amorphous HfO₂ (6.7 F nm⁻²), reaction Hf* + 4 F* + Zn(C2H5)2(g) → Hf vacancy + HfF3(C2H5)(g) + ZnF(C2H5)(g) at a top Hf atom (originally bonded to 5 F and 1 O), A = 1.19 nm² per surface cell
functional: RPBE//r2SCAN+rVV10
remark: r2SCAN+rVV10 missed its lab check on which materials etch; one patch of a glass that a learned potential made; the surface is metastable, as it has a lower form
ΔE_overall per atom removed: 2.55 eV

α-AlF₃(112̄0), reaction Al* + 3 F* + NH3(g) → Al vacancy + AlF3(NH3)(g) at a top Al atom (originally bonded to 5 F), A = 1.39 nm² per surface cell
functional: ωB97M-V//r2SCAN+rVV10
remark: not checked against measurements
ΔE_overall per atom removed: 2.26 eV

HfF₄ surface with (100) orientation, reaction Hf* + 4 F* + TMEDA(g) → Hf vacancy + HfF4(TMEDA)(g) (TMEDA = tetramethylethylenediamine) at a top Hf atom (originally bonded to 6 F), A = 1.52 nm² per surface cell
functional: ωB97M-V//r2SCAN+rVV10
remark: not checked against measurements
ΔE_overall per atom removed: 1.49 eV

β-ZrF₄ (100) surface, reaction Zr* + 4 F* + 3 Hhfac(g) → Zr vacancy + ZrF(hfac)3(g) + 3 HF(g) at a top Zr atom (originally bonded to 6 F), A = 1.54 nm² per surface cell
functional: rev-vdW-DF2//r2SCAN+rVV10
remark: r2SCAN+rVV10 missed its lab check on which materials etch
ΔE_overall per atom removed: 2.37 eV

fluorinated monoclinic ZrO2(-111), with 18.0 F per nm², reaction Zr* + 4 F* + 2 Hhfac(g) → Zr vacancy + ZrF2(hfac)2(g) + 2 HF(g) at a top Zr atom (originally bonded to already come out onto the surface, 6.4 Å from its site, and has 6 F), in a rebuilt form of the surface, 1.33 nm² cell
functional: RPBE//r2SCAN+rVV10
remark: r2SCAN+rVV10 missed its lab check on which materials etch; the surface has many rebuilt forms, and lower ones may exist; the surface is metastable, as it has a lower form
ΔE_overall per atom removed: 1.32 eV

AgCl bulk in Fm-3m, etch reaction AgCl(s) + NH3(g) → AgCl(NH3)(g)
functional: r2SCAN+rVV10
ΔE_overall per atom removed: 1.03 eV

bulk GaF3 in R-3c, etch reaction GaF3(s) + 2 CH4(g) → GaF(CH3)2(g) + 2 HF(g)
functional: HSE06-D3(BJ)//r2SCAN+rVV10
remark: only r2SCAN+rVV10 has a lab check's verdict
ΔE_overall per atom removed: 3.95 eV

amorphous Al2O3 with 7.2 F per nm², reaction Al* + 3 F* + 3 HBr(g) → Al vacancy + AlBr3(g) + 3 HF(g) at a top Al atom (originally bonded to 2 O and 2 F), 1.11 nm² cell
functional: HSE06-D3(BJ)//r2SCAN+rVV10
remark: r2SCAN+rVV10 missed its lab check on which materials etch; one patch of a glass that a learned potential made; the surface is metastable, as it has a lower form
ΔE_overall per atom removed: 3.60 eV

YF₃ surface with (010) orientation, reaction Y* + 3 F* + CH3OH(g) → Y vacancy + YF2(OCH3)(g) + HF(g) at a top Y atom (originally bonded to 8 F), A = 1.66 nm² per surface cell
functional: HSE06-D3(BJ)//r2SCAN+rVV10
remark: r2SCAN+rVV10 missed its lab check on which materials etch
ΔE_overall per atom removed: 6.49 eV

β-Ga₂O₃ (010), clean surface, reaction Ga* + 3 CH3COOH(g) → Ga vacancy holding 3 H + Ga(CH3COO)3(g) at a top Ga atom (originally bonded to 3 O), A = 1.37 nm² per surface cell
functional: HSE06-D3(BJ)//r2SCAN+rVV10
remark: r2SCAN+rVV10 missed its lab check on which materials etch; the surface is metastable, as it has a lower form
ΔE_overall per atom removed: -3.40 eV

bulk LaF3 in P-3c1, etch reaction LaF3(s) + 2 N2H4(g) → LaF3(N2H4)2(g)
functional: r2SCAN+rVV10
ΔE_overall per atom removed: 2.44 eV

MgCl₂ bulk in R-3m, etch reaction MgCl2(s) + DME(g) → MgCl2(DME)(g) (DME = 1,2-dimethoxyethane)
functional: HSE06-D3(BJ)//r2SCAN+rVV10
remark: only r2SCAN+rVV10 has a lab check's verdict
ΔE_overall per atom removed: 0.98 eV

InF₃ bulk in R-3c, etch reaction InF3(s) + 3 Hhfac(g) → In(hfac)3(g) + 3 HF(g)
functional: HSE06-D3(BJ)//r2SCAN+rVV10
remark: only r2SCAN+rVV10 has a lab check's verdict
ΔE_overall per atom removed: 1.42 eV

NiCl₂ surface with (101̄4) orientation, reaction Ni* + 2 Cl* + CF3COOH(g) → Ni vacancy + NiCl(CF3COO)(g) + HCl(g) at a top Ni atom (originally bonded to 5 Cl), A = 1.44 nm² per surface cell
functional: HSE06-D3(BJ)//r2SCAN+rVV10
remark: r2SCAN+rVV10 missed its lab check on which materials etch
ΔE_overall per atom removed: 3.59 eV

β-ZrF₄ (1̄11) surface, reaction Zr* + 4 F* + pyridine(g) → Zr vacancy + ZrF4(py)(g) (py = pyridine) at a top Zr atom (originally bonded to 6 F), A = 1.80 nm² per surface cell
functional: RPBE//r2SCAN+rVV10
remark: not checked against measurements
ΔE_overall per atom removed: -0.12 eV

bulk LiF in Fm-3m, etch reaction LiF(s) + 2 pyridine(g) → LiF(py)2(g) (py = pyridine)
functional: r2SCAN+rVV10
ΔE_overall per atom removed: 1.25 eV

fluorinated wurtzite ZnO(10-10), with 11.9 F per nm², reaction Zn* + 2 F* + 2 H(Me2amd)(g) → Zn vacancy + Zn(Me2amd)2(g) + 2 HF(g) (Me2amd = N,N'-dimethylacetamidinate) at a top Zn atom (originally bonded to 4 F and 1 O), 1.34 nm² cell
functional: RPBE//r2SCAN+rVV10
remark: r2SCAN+rVV10 missed its lab check on which materials etch; the surface is metastable, as it has a lower form
ΔE_overall per atom removed: 1.74 eV

fluorinated anatase TiO₂(101) surface bearing 10.3 F per nm², reaction Ti* + 4 F* + 3 CH4(g) → Ti vacancy + TiF(CH3)3(g) + 3 HF(g) at a top Ti atom (originally bonded to 4 O and 2 F), A = 1.16 nm² per surface cell
functional: r2SCAN+rVV10
remark: this method missed its lab check on which materials etch
ΔE_overall per atom removed: 10.45 eV

solid cobalt in P63/mmc, etch reaction Co(s) + PF3(g) → Co(PF3)(g)
functional: RPBE//r2SCAN+rVV10
remark: only r2SCAN+rVV10 has a lab check's verdict; another spin state is close in energy
ΔE_overall per atom removed: 3.16 eV

amorphous AlOF, reaction Al* + 3 F* + 3 SiCl4(g) → Al vacancy + AlCl3(g) + 3 SiFCl3(g) at a top Al atom (originally bonded to 4 F and 2 O), in a rebuilt form of the surface, 1.39 nm² cell
functional: ωB97M-V//r2SCAN+rVV10
remark: r2SCAN+rVV10 missed its lab check on which materials etch; one site of one small amorphous model
ΔE_overall per atom removed: 4.49 eV

fluorinated (111) facet of bixbyite In₂O₃ carrying 3.4 F per square nanometre, reaction In* + 3 F* + HCOOH(g) → In vacancy + InF2(HCOO)(g) + HF(g) at a top In atom (originally bonded to 3 O and 3 F), A = 1.78 nm² per surface cell
functional: ωB97M-V//r2SCAN+rVV10
remark: r2SCAN+rVV10 missed its lab check on which materials etch
ΔE_overall per atom removed: 6.06 eV